First-principles data

Crystal  Symmetry  Method  Result
NaCa₂ReO₆  R3̄, no. 148  DFT-r2SCAN  net spin moment 0.00 μB/atom
Ca₂NiRhN₂  Pmmm, no. 47  DFT-PBEsol  ρ(300 K) for 8 nm × 8 nm wire 6.7 micro-ohm cm
Li₃LaSbAs  P2/m, no. 10  DFT-r2SCAN  E_f -1.09 eV atom⁻¹
Rb2TlSbSe3  P213  r2SCAN+rVV10  net spin moment 0.00 μB/atom